First-principles data

We ran RPA@r2SCAN on orthorhombic ordered Hf$_{0.5}$Zr$_{0.5}$B (space group No. 38) and found that its energy of mixing from HfB and ZrB in the Cmcm structure is 2.803 meV/atom.

When monoclinic ordered Hf$_{0.25}$Zr$_{0.75}$B (space group No. 8) is calculated with RPA@r2SCAN, the energy of mixing from HfB and ZrB in the Cmcm structure is 1.038 meV/atom.